DFT results

Compound & Space group & Functional & Remark & Bulk modulus [GPa] \\
\hline
Ni$_2$OSe & R$\bar{3}$m & PET-OMat-S (machine-learned potential) & - & 97 \\
CsCl-type HfCo & - & DFT (LDA) & not the ground state & 194 \\